AsIn4P2Sb (P3m1, no. 156), -3% biaxial (0001) strain at constant perpendicular cell length by vdW-DF2 (remark: without LO-TO splitting) -> ω_max(Γ) 287 1/cm